Simulation summary

| compound | symmetry | system | theory | remark | result |
|---|---|---|---|---|---|
| HfCoIn5 | P4/mmm, No. 123 | neutral missing Co atom (v_Co), cell size N_atoms = 28 | HISS | - | near-Fermi-level density of states (DOS, window half-width ≈ 0.4 eV) 0.345 states/eV per atom |
| Ca2Pd3Au | R-3m, No. 166 | neutral H interstitial (H_i), cell size N_atoms = 24 | HSE06 | - | near-Fermi-level density of states (DOS, window half-width ≈ 0.4 eV) 0.297 states/eV per atom |
| La2NiCuSi4 | C2, No. 5 | As replacing Si (As_Si) (site 4 of 4), 1 out of 16 | r2SCAN | - | near-Fermi-level density of states (DOS, window half-width ≈ 0.4 eV) 0.293 states/eV per atom |
| TiMnCu4Ga2 | P4/mmm | W substituting for Ti, 1 in 4 | PBEsol | - | near-Fermi-level density of states (DOS, window half-width ≈ 0.4 eV) 0.397 states/eV per atom; spin polarization P close to the Fermi level 3.18 %; net μ_spin per cell 15.73 Bohr magnetons; maximum site-projected spin moment 3.523 Bohr magnetons |
| CdSnS2 | P4/mmm, No. 123 | neutral S on the Sn site (S_Sn), cell size N_atoms = 32 | rVV10 | - | near-Fermi-level density of states (DOS, window half-width ≈ 0.4 eV) 0.237 states/eV per atom |
| Cu3Zn | I4/mmm | Ga substituting for Zn, 1 in 9 | HSEsol | - | near-Fermi-level density of states (DOS, window half-width ≈ 0.4 eV) 0.217 states/eV per atom |
| MgGdAg | P31m, No. 157 | Hf replacing Gd (Hf_Gd), 1 out of 9 | HSE06 | not the ground state | near-Fermi-level density of states (DOS, window half-width ≈ 0.4 eV) 0.617 states/eV per atom; spin polarization P close to the Fermi level 2.98 %; net μ_spin per cell 63.48 Bohr magnetons; maximum site-projected spin moment 7.368 Bohr magnetons |
| Ni2B | I4/mcm | - | HSE06 | - | near-Fermi-level density of states (DOS, window half-width ≈ 0.4 eV) 0.364 states/eV per atom |
| Hf4ZnN3 | P63/mmc, No. 194 | F replacing N (F_N) (site 2 of 2), 1 out of 18 | N12 | - | near-Fermi-level density of states (DOS, window half-width ≈ 0.4 eV) 0.363 states/eV per atom |
| BaMo2O6 | P-31m, No. 162 | - | HSE06 | doubtful: the average over energy may be far from the value at the Fermi level itself, and can even change the other way | near-Fermi-level density of states (DOS, window half-width ≈ 0.4 eV) 0.203 states/eV per atom |
| Sr6IrRh | Amm2, No. 38 | neutral C interstitial (C_i), cell size N_atoms = 24 | HSE06 | - | near-Fermi-level density of states (DOS, window half-width ≈ 0.4 eV) 0.539 states/eV per atom |
| Sr2AuGa4Ge3 | P-4m2, No. 115 | Hg replacing Au (Hg_Au), 1 out of 4 | PBEsol | - | near-Fermi-level density of states (DOS, window half-width ≈ 0.4 eV) 0.309 states/eV per atom |